Q: What does RPBE give for diffusion of the Al vacancy along the Σ5 (310)[001] symmetric tilt grain boundary in L12 Al3Sc (remark: not checked against measurements)?
A: The segregation energy from the same defect in bulk Al3Sc (negative if bound) is -0.93 eV.

Q: What does RPBE give for diffusion of the Sc vacancy along the coincidence interface of Al3Sc(111) with Si-terminated 3C-SiC(111) (4:13 heterointerface supercell, azimuthal angle 13.9°, misfit strain of 4.1% and 4.1% accommodated in SiC) (remark: the same calculation in r2SCAN missed its lab check; an idealized interface)?
A: The segregation energy from the same defect in bulk Al3Sc (negative if bound) is -0.39 eV.

Task: estimate the GGA-PBEsol result for diffusion of the Al vacancy along the coincidence interface of Al3Sc(111) with N-terminated TiN(111) (1:4 heterointerface supercell, azimuthal angle 0°, misfit strain of -3.4% and -3.4% accommodated in TiN) (remark: the same calculation in r2SCAN missed its lab check; an idealized interface).
Answer: segregation energy from the same defect in bulk Al3Sc (negative if bound) -0.29 eV

Q: What does GGA-PBEsol give for diffusion of the interstitial O along the coincidence interface of Al3Sc(111) with O-terminated α-quartz SiO2(0001) (3:4 heterointerface supercell, azimuthal angle 30°, misfit strain of 1.7% and 1.7% accommodated in SiO2) (remark: the same calculation in r2SCAN missed its lab check; an idealized interface; a lower structure may exist)?
A: The segregation energy from the same defect in bulk Al3Sc (negative if bound) is -1.93 eV.

Q: What does r²SCAN give for diffusion of the Al self-interstitial along the metastable form of the coincidence interface of Al3Sc(111) with N-terminated wurtzite AlN(000-1) (4:13 heterointerface supercell, azimuthal angle 13.9°, misfit strain of 3.2% and 3.2% accommodated in AlN) (remark: this method missed its lab check; an idealized interface; the clean interface may be only metastable)?
A: The segregation energy from the same defect in bulk Al3Sc (negative if bound) is -2.95 eV.

Task: estimate the GGA-PBEsol result for diffusion of the Al vacancy along the coincidence interface of Al3Sc(111) with Ti(0001) (1:4 interface supercell, azimuthal rotation 0°, misfit strain of -1.6% and -1.6% taken up by Ti) (remark: the same calculation in r2SCAN missed its lab check; an idealized interface).
Answer: segregation energy from the same defect in bulk Al3Sc (negative if bound) 0.28 eV

Q: What does GGA-PBEsol give for diffusion of the Al vacancy along the coincidence interface of Al3Sc(111) with N-terminated WC-type TaN(0001) (1:4 heterointerface supercell, azimuthal angle 0°, misfit strain of -1.6% and -1.6% accommodated in TaN) (remark: the same calculation in r2SCAN missed its lab check; an idealized interface)?
A: The segregation energy from the same defect in bulk Al3Sc (negative if bound) is -0.63 eV.